At the r2SCAN level, V_O + N near the interface of m-HfO2(001) on amorphous SiO2 (5.9 Å into the monoclinic HfO2 from interface 1) (remark: one site in one model; one charge is only metastable; a nearby site is lower; a lower state of another sort isn't counted; the same calculation in HSE06 missed its lab check) shows an E(+5/+4) − E_v, m-HfO2 of -0.22 eV.